Relaxed structures from a DFT study of the reaction Ti(CH3CH(CH3)O)4* → Ti(CH3CH(CH3)O)3* + CH3CH(CH3)O* on Si-terminated C54-TiSi2(111) precovered with 2.8 CH3CH(CH3)O per nm²

They can include metastable forms and reference structures, such as a clean host or a free molecule. Learned potentials proposed many of the starting structures, and made any amorphous part.

A slab (C15H35O5Si64Ti32), relaxed in rev-vdW-DF2 with the first 40 atoms held:
151
Lattice="13.9682 0 0 -5.9337 13.0041 0 0 0 27.5" pbc="T T F"
Si 10.981 0.555 6
Si 1.509 2.181 6
Si 6.006 3.806 6
Si 10.502 5.432 6
Si 1.03 7.057 6
Si 5.526 8.683 6
Si -3.946 10.308 6
Si 0.551 11.934 6
Si 8.08 1.548 6.934
Si -1.392 3.174 6.934
Si 3.104 4.799 6.934
Si 7.601 6.425 6.934
Si -1.871 8.05 6.934
Si 2.625 9.676 6.934
Si 7.122 11.301 6.934
Si -2.35 12.927 6.934
Ti 13.449 0.798 7.256
Ti 3.977 2.423 7.256
Ti 8.473 4.049 7.256
Ti -0.999 5.674 7.256
Ti 3.498 7.3 7.256
Ti 7.994 8.925 7.256
Ti -1.478 10.551 7.256
Ti 3.019 12.176 7.256
Ti 6.051 0.165 8.19
Ti 10.548 1.791 8.19
Ti 1.076 3.416 8.19
Ti 5.572 5.042 8.19
Ti 10.068 6.667 8.19
Ti 0.597 8.293 8.19
Ti 5.093 9.918 8.19
Ti -4.379 11.544 8.19
Si 1.948 1.04 8.512
Si 6.445 2.666 8.512
Si 10.941 4.291 8.512
Si 1.469 5.917 8.512
Si 5.965 7.542 8.512
Si -3.506 9.168 8.512
Si 0.99 10.793 8.512
Si 5.486 12.419 8.512
Si 8.491 0.461 9.44
Si 12.997 2.067 9.441
Si 3.523 3.709 9.45
Si -1.481 6.949 9.429
Si 3.062 8.584 9.439
Si -1.933 11.829 9.438
Si 8.035 5.311 9.46
Si 7.54 10.186 9.453
Si 4.331 1.294 9.736
Si 8.839 2.922 9.716
Si -0.653 4.55 9.732
Si 3.857 6.171 9.734
Si 8.354 7.77 9.718
Si -1.131 9.427 9.695
Si 3.37 11.059 9.721
Si 7.868 12.663 9.72
Si 10.875 0.627 10.553
Si 1.487 2.305 10.588
Si 5.905 3.906 10.555
Si 0.978 7.177 10.554
Si 5.451 8.765 10.556
Si -4.037 10.415 10.553
Si 0.506 12.069 10.588
Si 10.466 5.52 10.687
Ti -3.161 8.047 11.042
Ti 6.787 1.55 11.066
Ti 11.321 3.108 11.11
Ti 1.825 4.811 11.105
Ti 6.324 6.39 11.112
Ti 1.356 9.664 11.052
Ti 5.843 11.261 11.113
Ti -3.6 12.898 11.121
Ti 13.347 0.847 11.915
Ti 8.439 4.138 11.91
Ti 3.426 7.387 11.946
Ti 7.941 8.982 11.89
Ti -1.588 10.604 11.899
Ti 3.913 2.49 11.967
Ti -1.148 5.716 12.003
Ti 2.913 12.258 11.959
Si -0.676 8.253 12.126
Si 4.817 0.11 12.191
Si 9.184 1.765 12.193
Si -0.177 3.349 12.171
Si 4.261 5.016 12.198
Si 8.811 6.622 12.185
Si 3.784 9.9 12.165
Si 8.253 11.506 12.21
Si 11.094 0.38 12.912
Si 1.552 1.66 12.932
Si 6.181 3.663 12.911
Si 1.079 6.67 12.905
Si 5.679 8.525 12.915
Si -3.838 10.113 12.926
Si 0.57 11.333 12.91
Si 10.459 4.486 13.438
O -2.357 5.765 13.716
O 2.783 2.288 13.949
O 2.373 7.226 13.912
O 1.8 11.992 13.896
H 2.64 4.251 14.591
H -1.718 7.5 14.569
H 2.84 9.124 14.568
H 7.885 0.833 14.795
H 9.778 7.453 14.797
H 9.747 1.971 14.864
O 10.709 3.803 14.937
C -2.205 6.58 14.939
C 2.508 8.173 15.024
H 5.532 0.127 15.123
C 2.663 3.246 15.056
H 0.414 8.763 15.056
C 1.75 12.799 15.117
H 0.488 3.147 15.207
H 4.815 3.218 15.316
H -0.336 5.603 15.433
H 4.511 7.421 15.366
C 10.417 6.948 15.536
H 3.832 12.317 15.485
C 10.111 2.698 15.617
C 1.191 8.39 15.741
H 12.032 1.719 15.806
C 1.381 2.998 15.833
H 8.172 3.655 15.794
C 0.384 12.726 15.776
C 3.902 3.092 15.917
C -1.289 5.867 15.918
H 9.89 6.065 15.925
C 3.591 7.623 15.934
H 0.126 11.687 16.037
C 2.865 12.281 16.008
H 1.364 1.972 16.233
H 0.844 7.458 16.209
H -1.759 4.948 16.287
H 2.663 11.237 16.294
H 3.921 2.096 16.385
C 8.929 3.189 16.444
H 3.255 6.685 16.404
H -3.383 7.646 16.371
C 11.206 2.048 16.454
H 1.331 9.138 16.537
H 6.333 0.317 16.703
H 1.322 3.7 16.679
H 3.905 3.855 16.71
H 3.826 8.35 16.727
H -1.079 6.532 16.77
H 2.934 12.884 16.925
H 10.823 1.175 17
H 8.458 2.353 16.985
H 11.599 2.77 17.188
H 9.263 3.931 17.186
